{"compound": "Ga3Al3P2As4", "space_group": "Pmm2, #25", "system": "Si dopant on a Ga site (SiGa) (next to 3 As and 1 P), 1 in 6", "method": "r2SCAN meta-GGA", "energy of substitution [eV]": 1.79}
{"compound": "Al8P5Sb3", "space_group": "Amm2", "system": "Ge substituting for P (site 1 of 4), 1 in 20", "method": "HSE06 hybrid DFT", "energy of substitution [eV]": 2.05}
{"compound": "HfPd6Al", "space_group": "P4/mmm, #123", "system": "Zn dopant on a Pd site (ZnPd) (next to 4 Hf and 8 Pd), 1 in 24", "method": "DFT (PBEsol)", "remark": "doubtful", "energy of substitution [eV]": -0.09}
{"compound": "tantalum disulfide", "space_group": "R-3m, #166", "system": "Sb dopant on a Ta site (SbTa), 1 in 8", "method": "PET-MAD-S 1.6 (machine-learned potential)", "remark": "doubtful: it includes the strain energy of another functional's geometry", "energy of substitution [eV]": 3.55}
{"compound": "HfAuAg", "space_group": "P4/nmm, #129", "system": "Ga dopant on an Au site (GaAu), 1 in 8", "method": "DFT (PBEsol)", "energy of substitution [eV]": 0.59}
{"compound": "Sr2ZnAl3", "space_group": "Cm, #8", "system": "La dopant on a Sr site (LaSr) (site 2 of 2), 1 in 8", "method": "SevenNet-0 (machine-learned potential)", "energy of substitution [eV]": -0.59}
{"compound": "palladium diselenide", "space_group": "Pa-3, #205", "system": "Ca dopant on a Pd site (CaPd), 1 in 16", "method": "DFT (PBEsol)", "energy of substitution [eV]": -2.02}
{"compound": "BaCaCuBiO5", "space_group": "P4mm, #99", "system": "N dopant on an O site (NO) (4-fold site), 1 in 20", "method": "r2SCAN+D3(BJ)-ATM", "remark": "doubtful: it includes the strain energy of another functional's geometry", "energy of substitution [eV]": 3.89}
{"compound": "MgYAg6", "space_group": "C2/m, #12", "system": "Ta dopant on an Y site (TaY), 1 in 4", "method": "rev-vdW-DF2", "remark": "doubtful: it includes the strain energy of another functional's geometry", "energy of substitution [eV]": 2.71}
{"compound": "Fe5B2Si", "space_group": "Fmmm, #69", "system": "Al dopant on a Si site (AlSi), 1 in 4", "method": "HSE06 hybrid DFT", "remark": "doubtful: it includes the strain energy of another functional's geometry", "energy of substitution [eV]": 0.78}
{"compound": "CaSb", "space_group": "P-62m, #189", "system": "Cd dopant on a Sb site (CdSb) (site 2 of 2), 1 in 18", "method": "HSE06 hybrid DFT", "remark": "doubtful", "energy of substitution [eV]": 1.13}
{"compound": "AgNiTe2", "space_group": "R-3m, #166", "system": "Co dopant on an Ag site (CoAg), 1 in 7", "method": "DFT-LDA", "remark": "doubtful: it includes the strain energy of another functional's geometry", "energy of substitution [eV]": 0.80}
{"compound": "La2AuCu4Sn3", "space_group": "C222, #21", "system": "Cd dopant on a Cu site (CdCu) (site 1 of 3), 1 in 12", "method": "r2SCAN meta-GGA", "energy of substitution [eV]": 0.20}
{"compound": "Pt4CuAl3", "space_group": "C2/m, #12", "system": "Sn dopant on an Al site (SnAl) (next to 4 Al and 8 Pt), 1 in 12", "method": "DFT (PBEsol)", "energy of substitution [eV]": 2.35}
{"compound": "AgCu2Cl4", "space_group": "P-42m", "system": "Hg substituting for Cu, 1 in 8", "method": "PET-OMat-S (machine-learned potential)", "energy of substitution [eV]": -0.03}
{"compound": "magnesium metasilicate post-perovskite", "space_group": "Cmcm, #63", "system": "Mn dopant on a Si site (MnSi), 1 in 6", "method": "DFT (PBEsol)", "energy of substitution [eV]": 2.96}
{"compound": "thortveitite-type calcium pyroarsenate", "space_group": "C2/m, #12", "system": "Sn dopant on an As site (SnAs), 1 in 6", "method": "HSE06 hybrid DFT", "remark": "doubtful: two programs disagree under PBEsol", "energy of substitution [eV]": 2.61}
{"compound": "AgAlSiSe4", "space_group": "I-4, #82", "system": "Hg dopant on an Ag site (HgAg), 1 in 5", "method": "PET-OMat-S (machine-learned potential)", "energy of substitution [eV]": 0.58}
{"compound": "hafnium trisulfide", "space_group": "P21/m, #11", "system": "Au dopant on a S site (AuS) (site 1 of 3), 1 in 24", "method": "r2SCAN+rVV10", "remark": "doubtful: it includes the strain energy of another functional's geometry", "energy of substitution [eV]": 1.50}
{"compound": "YCo2Ga2", "space_group": "Cmme, #67", "system": "Ti dopant on an Y site (TiY), 1 in 6", "method": "r2SCAN+SOC", "remark": "doubtful: it includes the strain energy of another functional's geometry", "energy of substitution [eV]": 1.69}
{"compound": "orthorhombic lanthanum cuprate", "system": "Sc dopant on a La site (ScLa), 1 in 8", "method": "PET-OMAD-S (machine-learned potential)", "energy of substitution [eV]": -1.59}
{"compound": "tetragonal rutile tin dioxide", "system": "Ta dopant on a Sn site (TaSn), 1 in 8", "method": "DFT-LDA", "energy of substitution [eV]": -2.84}
{"compound": "Sc3SiS2", "space_group": "C2/m", "system": "In substituting for Sc (site 1 of 2), 1 in 15", "method": "r2SCAN meta-GGA", "energy of substitution [eV]": 3.47}
{"compound": "Sr2Au3CuGa4", "space_group": "C222, #21", "system": "Sn dopant on a Ga site (SnGa) (site 1 of 3), 1 in 12", "method": "N12", "remark": "doubtful: it includes the strain energy of another functional's geometry", "energy of substitution [eV]": 0.01}
{"compound": "potassium niobate", "space_group": "Pm, #6", "system": "Zn dopant on a Nb site (ZnNb), 1 in 8", "method": "PET-OMat-S+D3(BJ) (machine-learned potential)", "energy of substitution [eV]": 9.60}
{"compound": "RbNaMg2Bi2", "space_group": "P4mm, #99", "system": "Li dopant on a Mg site (LiMg), 1 in 8", "method": "HSE06 hybrid DFT", "remark": "doubtful: it includes the strain energy of another functional's geometry", "energy of substitution [eV]": 0.40}
{"compound": "In6P5As", "space_group": "P-4m2, #115", "system": "C dopant on a P site (CP) (site 2 of 3), 1 in 10", "method": "DFT (PBEsol)", "energy of substitution [eV]": 3.35}
{"compound": "wolframite-type scandium niobate", "system": "Ag dopant on a Nb site (AgNb), 1 in 4", "method": "HSE06 hybrid DFT", "energy of substitution [eV]": 13.77}
{"compound": "AuBiOSe", "space_group": "P21", "system": "N substituting for O (site 1 of 2), 1 in 8", "method": "BEEF-vdW", "remark": "doubtful: it includes the strain energy of another functional's geometry", "energy of substitution [eV]": 3.72}
{"compound": "AlB2-type MgB2", "space_group": "P6/mmm", "system": "Be substituting for Mg, 1 in 24", "method": "MS-B86bl", "remark": "doubtful: it includes the strain energy of another functional's geometry", "energy of substitution [eV]": 1.14}
{"compound": "LaPtSn", "space_group": "P31m, #157", "system": "Sb dopant on a Sn site (SbSn), 1 in 9", "method": "r2SCAN meta-GGA", "energy of substitution [eV]": 0.18}
{"compound": "CrAl5", "space_group": "C2/c, #15", "system": "Pb dopant on an Al site (PbAl) (next to 9 Al and 3 Cr), 1 in 30", "method": "SOGGA", "remark": "doubtful: it includes the strain energy of another functional's geometry", "energy of substitution [eV]": 2.29}